Calculated properties

Q: What does DFT (PBEsol) give for VTaO4 (space group C2/m) (remark: doubtful: it relaxed to a cell whose proportions differ from the given one's by over 8%)?
A: The maximum spin magnetic moment on a single atom is 1.454 Bohr magnetons.